Crystal & Space group & Case & Theory & Remark & Result \\
\hline
TaW$_4$C$_5$ & #187 & - & MACE-MPA-0 (machine-learned potential) & - & bulk modulus 456 GPa \\
diniobium carbide (Nb$_2$C) & #164 & -0.5% biaxial strain in the (0001) plane & PBEsol & without LO-TO splitting & highest zone-center phonon 638 cm⁻¹ \\